First-principles data

Q: What does GFN1-xTB (tight binding) give for a 2D sheet of MoReS8W2?
A: The average DOS within approximately ±0.4 eV of the Fermi level is 0.252 states/eV per atom.